Simulation summary

With PBEsol ΔSCF on r²SCAN+rVV10 geometries, we obtain for a surface Ge atom (bonded to Cl and 2 Si, and to O of the adsorbate; 2.1 Å below the adsorbate-free surface's top heavy atom) beside reacted RuO4 (split into O2Ru (on Ge and Si), O (on Ge and Si) and O (on Si)) on Si<sub>0.5</sub>Ge<sub>0.5</sub>(100)-(2×1) slab whose dimer atoms each carry one Cl (adsorption density 0.82 nm⁻²) (remark: its lab check passed, but had no case like this; one random arrangement of the alloy; a 3p hole stands in for the 3d one; other products may be lower) a core-level Ge 3d5/2 binding energy (from the vacuum level of the adsorbate-free surface, calibrated to one measured line) of 36.05 eV and a core-level Ge 3d5/2 binding-energy shift (relative to the substrate's own line) of 1.09 eV. Calculations on a surface Ge atom (bonded to H and 3 Ge; 0.4 Å below the adsorbate-free surface's top heavy atom) beside the adsorbed product of the step N2H4 → NHNH2* + H* (N2H4 dissociates at a bond to H) on bare (100)-oriented germanium surface with asymmetric dimers in a primitive (2×2) pattern (adsorption density 0.78 nm⁻²) with HSE06 ΔSCF on r²SCAN+rVV10 geometries (remark: a 3p hole stands in for the 3d one; the product may have lower forms) yield a core-level Ge 3d5/2 binding energy (from the vacuum level of the adsorbate-free surface, calibrated to one measured line) of 33.63 eV and a core-level Ge 3d5/2 binding-energy shift (relative to the substrate's own line) of -0.20 eV. With PBEsol ΔSCF on r²SCAN+rVV10 geometries, we obtain for a Ge atom (in GeH3; bonded to 3 H, and to Pt of the surface) of the adsorbed product of the step GeH4 → GeH3* + H* on bare Pt(111) (coverage 0.94 per nm²) (remark: its lab check passed, but had no case like this; the program warned about the relaxation's electronic state; a 3p hole stands in for the 3d one; the product may have lower forms) a core-level Ge 3d5/2 binding energy (from the Fermi level, calibrated to one measured line) of 28.84 eV.